DFT results

An O atom (bonded to 2 In and 2 Zn at 1.98 to 2.20 Å) in amorphous InGaZnO4 of low density (5.53 g/cm³) (defect-free, quenched sample 7) was studied in HSE06 on r2SCAN geometries (remark: such values missed their lab check; a learned potential made the glass), where its C_Q (e²qQ/h) of ¹⁷O equals 1.25 MHz.